First-principles data

## electron-impact ion-pair formation from gas-phase Ru(NH2) giving Ru⁺ + NH2⁻
ωB97M-V//ωB97X-D3(BJ) results
remark: not checked against measurements; an atom's spin-orbit lowering may be too small
thermochemical threshold energy at 0 K: 9.03 eV

## subsurface O_i in Al(111), O coverage of 2.0 atoms/nm², most favorable site 2.15 to 4.3 Å beneath the surface
rev-vdW-DF2 results
vibrational frequency of O in the fixed host (lowest of three modes): 419 cm⁻¹
vibrational frequency of O in the fixed host (middle of three modes): 423 cm⁻¹
vibrational frequency of O in the fixed host (highest of three modes): 426 cm⁻¹

## gas-phase dissociative electron attachment e⁻ + Hf(OMe)4(CO) → Hf(OMe)3(CO)⁻ + OCH3
ωB97M-V//ωB97X-D3(BJ) results
remark: not checked against measurements
thermochemical threshold energy at 0 K: 3.82 eV

## beta-Si3N4 (P63/m), interstitial H next to interstitial O, net spin 0 μB at charge +1 and 1 μB at charge 0
r2SCAN meta-GGA results
remark: one charge is never the lowest (negative U); the carrier changes its orbital on the way; from an extrapolated curve; such barriers missed their lab check, and real ones can be far lower
classical capture barrier from the configuration-coordinate curves (electron capture at charge +1): 0.10 eV
Marcus capture barrier (electron capture at charge +1): 0.01 eV
classical capture barrier from the configuration-coordinate curves (hole capture at charge 0): 0.97 eV
Marcus capture barrier (hole capture at charge 0): 0.90 eV

## layered hexagonal phase of AlN with an yttrium cation fraction of 25%, constrained to stay flat, fully relaxed, single Al36Y12N48 SQS
HSE06 on r2SCAN+rVV10 geometries results
remark: not checked against measurements
energy relative to the wurtzite phase: 226.5 meV per formula unit

## Mg in place of one Mo atom in the top plane of the Mo(100) surface
BEEF-vdW on rescaled rev-vdW-DF2 geometries results
remark: the same calculation in rev-vdW-DF2 missed its lab check on pure metals
substitution energy (Mg taken from solid Mg, Mo returned to solid Mo): -1.25 eV

## Ag-for-B substitution in a suspended h-BN monolayer
r2SCAN+rVV10 with spin–orbit coupling results
remark: the conduction band edge is a weakly bound state; such values missed their lab check
transition level below conduction band (+1/0): 5.88 eV
transition level below conduction band (0/-1): 2.40 eV
transition level below conduction band (-1/-2): -0.14 eV

## *Al(C2H5)Br → *Al(C2H5) + *Br on Al3Ta(110) (Al-terminated)
harmonic transition-state theory on optB88-vdW//rev-vdW-DF2 results
remark: the same calculation in rev-vdW-DF2 missed its lab check on barriers; the saddle has no imaginary mode on a rigid slab
log10 of the forward rate constant in s⁻¹ (200 °C): 8.4
log10 of the forward rate constant in s⁻¹ (300 °C): 9.1
log10 of the forward rate constant in s⁻¹ (400 °C): 9.7
log10 of the backward rate constant in s⁻¹ (300 °C, per site at unit coverages): 12.3

## beta-ZrF4 (-111), reaction Zr* + 4 F* + Sn(acac)2(g) → Zr vacancy + ZrF3(acac)(g) + SnF(acac)(g) at a top Zr atom (originally bonded to 6 F), 1.80 nm² surface cell
HSE06-D3(BJ)//r2SCAN+rVV10 results
remark: r2SCAN+rVV10 missed its lab check on which materials etch
overall reaction energy per atom removed: 1.96 eV

## In-Zn-O in the amorphous phase (In:Zn at. ratio 1:5), O atom (bonded to 1 In and 3 Zn; 3.01 Å from the defect) at an O vacancy holding one H (charge -1; as H on metal; the missing O was bonded to 4 Zn; nearest metals Zn at 1.8 Å, Zn at 1.9 Å, Zn at 2.2 Å, Zn at 2.8 Å and Zn at 3.4 Å)
r2SCAN meta-GGA results
remark: such values missed their lab check; a learned potential made the glass; it may ionize in a larger cell; metals trap two of the electrons, and in HSE06 such forms are almost never as stable as charge +1
quadrupole coupling C_Q of ¹⁷O: -1.80 MHz
field-gradient asymmetry η: 0.44

## ordinary near-interfacial Si–Si bond in a SiO2-on-Si0.75Ge0.25(001) stack (Si0.75Ge0.25 strained to a_∥ = a_Si), 1.6 Å into the Si0.75Ge0.25 from interface 1, total charge 0, reaction: Si-Si + HCl → Si-Cl + H-Si
HSE06 hybrid DFT results
remark: one path at one site in one model; more than one step, with one saddle converged; not checked against measurements
forward barrier: 1.49 eV
reverse barrier: 1.00 eV

## TiN(111), with a full layer of O in the places of the next N, and H on one O in three, C atom (in C6H19N2Si, which has no bond to the surface; bonded to 3 H and Si; C-Si 1.87 Å) of reacted SiMe2(NMe2)2 (turned into C6H19N2Si (with H from the slab, with no bond to the surface)), coverage 1.08 per nm²
RPBE ΔSCF on r2SCAN+rVV10 geometries results
remark: not checked against measurements; an idealized termination; other products may be lower; a charge-transfer final state, so the main line may lie higher
core-level C 1s binding-energy shift (relative to C bonded to 3 H and Si in gaseous SiMe2(NMe2)2, after adding the adsorbate-free surface's work function): -0.05 eV